DFT results

Crystal & Space group & Functional & Result \\
\hline
CsBCl3 & Pnnm & r2SCAN+rVV10 & electron effective mass for density of states calculations 2.2 m_e; CB effective density of states at 300 K 8e+19 per cm³; energy separation between the two lowest conduction bands 0.00 eV; effective mass of a hole (m*h) 6.5 m_e; valence-band density-of-states effective mass 12 m_e; effective DOS Nv (T = 300 K) 9.9e+20 per cm³ \\
Tl2UPuBr8 & P2/m & r2SCAN+U & distance to the convex hull 77 meV per atom; theoretical density 5.32 g/cm^3 \\
CuCo2(AsO4)2 & P-1 & r2SCAN+U & bulk modulus K 81 GPa \\
YbCu4Ag & F-43m & r²SCAN & Drude plasma frequency 4.48 eV; Fermi-surface rms average of vF 4.08 ×10⁵ m/s; product of resistivity and mean free path 11.9 ×10⁻¹⁶ Ω m² \\
ScRhGa & P-62m & r²SCAN & 450 nm reflectance 54 %; 550 nm reflectance 48 %; 633 nm reflectance 42 %; 650 nm reflectance 44 % \\
CaRhSn & P-62m & r²SCAN & mean Bader atomic volume of calcium 13.5 Å^3; mean Bader atomic volume of rhodium 26.3 Å^3; mean Bader atomic volume of tin 24.5 Å^3 \\
Sr(AsF6)2 & I-42d & r2SCAN shifted to the HSE06 gap & direct optical absorption onset E_onset at 1 μm⁻¹ 8.75 eV; calculated absorption threshold measured from the band-gap energy 0.49 eV; direct optical absorption onset E_onset at 10 μm⁻¹ 9.13 eV; α_direct at λ = 589 nm 0.00 per μm; limiting efficiency of a 0.5-micrometre-thick solar cell based on the direct absorption spectrum 0.0 % \\
La8Sn5S & I-4 & r²SCAN & average QTAIM charge of La 1.33 e; average QTAIM charge of Sn -1.83 e; average QTAIM charge of S -1.50 e \\
CuAs2Cl & R3m & r2SCAN+rVV10 & Cu-site Vzz 4.75 ×10²¹ V/m²; quadrupole asymmetry parameter for copper 0.00; Cu quadrupolar coupling magnitude 25.3 MHz; highest Cu NQR frequency 12.6 MHz; Cl-site Vzz -1.55 ×10²¹ V/m²; quadrupole asymmetry parameter for chlorine 0.00 \\
Sr2Ag4InSn3 & P-4m2 & r²SCAN & bulk modulus K 57 GPa \\
Ti2CrRu & P4/mmm & r²SCAN & lightness in the CIE L*a*b* color space 79; CIE a* -1; CIELAB b* -1; chroma C* 2 \\
Cs2ZrO3 & Cmcm & r²SCAN & conduction-band effective mass 0.91 m_e \\
Ba6N3H2Cl & P-3m1 & r2SCAN+rVV10 & nearest-neighbour Ba–N distance 2.75 Å; nearest-neighbour Ba–H distance 3.00 Å; nearest-neighbour Ba–Cl distance 3.30 Å \\
NdCrAsO & P4/nmm & r²SCAN & Cr-site Vzz 1.70 ×10²¹ V/m²; quadrupole asymmetry parameter for chromium 0.00; Cr quadrupolar coupling magnitude 6.17 MHz; highest Cr NQR frequency 3.09 MHz; As-site Vzz -1.96 ×10²¹ V/m²; quadrupole asymmetry parameter for arsenic 0.00 \\
KCuMgCl5 & C2/c & r2SCAN+U+rVV10 & mean atomic volume 24 Å^3/atom \\
Cu3NbTe2Se2 & Cmm2 & r2SCAN+rVV10 & average QTAIM charge of Cu 0.24 e; average QTAIM charge of Nb 1.41 e; average QTAIM charge of Te -0.39 e; average QTAIM charge of Se -0.67 e \\
Sc3Mn2RhSi3 & Amm2 & r²SCAN & number of electrons in occupied 3d states per Sc atom 1.9; DOS-weighted average of E − EF over occupied Sc 3d states -2.18 eV; number of electrons in occupied 3d states per Mn atom 5.6; DOS-weighted average of E − EF over occupied Mn 3d states -3.15 eV; number of electrons in occupied 4d states per Rh atom 8.4; DOS-weighted average of E − EF over occupied Rh 4d states -3.02 eV \\
Cs2Rb3SrBr6 & C2/m & r2SCAN+rVV10 & nearest-neighbour Sr–Br distance 3.11 Å; nearest-neighbour Rb–Br distance 3.46 Å; nearest-neighbour Cs–Br distance 3.61 Å \\
CsCl-type ZrPt & - & r²SCAN & number of electrons in occupied 4d states per Zr atom 2.9; DOS-weighted average of E − EF over occupied Zr 4d states -3.06 eV; number of electrons in occupied 5d states per Pt atom 8.9; DOS-weighted average of E − EF over occupied Pt 5d states -4.01 eV \\
SrScIn2 & P4/mmm & r²SCAN & real part of the dielectric function at 633 nm -3.0; imaginary part of the dielectric function at 633 nm 23 \\
Ba2RuO3 & Immm & r²SCAN & a-axis hole effective mass 2.1 m_e; mh* (∥ b) 3.1 m_e; effective mass of holes in the c direction 6.2 m_e \\
CsHg2S2Br & Pmmn & r2SCAN+rVV10 & formation energy per atom -0.8 eV/atom \\
Sc3AlN2 & P63/mmc & r²SCAN & mean Bader atomic volume of scandium 10.1 Å^3; mean Bader atomic volume of aluminum 28.4 Å^3; mean Bader atomic volume of nitrogen 14.3 Å^3 \\
PuCoC2 & Amm2 & r²SCAN & first-neighbor distance r(C–C) 1.40 Å; nearest-neighbour Co–C distance 1.94 Å; nearest-neighbour Pu–C distance 2.66 Å \\